Simulation summary

NaCsS in P4/nmm / r2SCAN+rVV10 / formation energy -1.32 eV/atom
Ta2MoOs in Fm-3m, dilute Cu solute / r2SCAN / heat of solution of Cu 0.37 eV / heat of solution of Cu at saturation 0.37 eV / change of volume by one atom of Cu -2.3 Å³ / excess of the heat at saturation over that from the element 0.00 eV
V2TiO4 in Fd-3m, (310) facet / r2SCAN+rVV10 / ionization energy 3.57 eV
Na3YC3O9 in Ama2, (111) facet / r2SCAN+rVV10 (remark: may be polar) / surface energy 0.82 J/m2
Mn5O8 in C2/m, (31-1) facet / the study of adsorption in HSE06+D4 (starting from r2SCAN's structures) / adsorption energy of OH by HSE06+D4 0.97 eV
Ca3Al3N5 in P-1 / HSE06 / calculated least direct gap 4.00 eV
MgBi4Te7 in P-3m1 / optB86b-vdW / net magnetic moment 0.00 μB/atom
PbLiI3 in R-3 / r2SCAN+rVV10 / density 5.35 g/cm³ / energy above competing phases 30 meV/atom / cohesive energy 2.75 eV/atom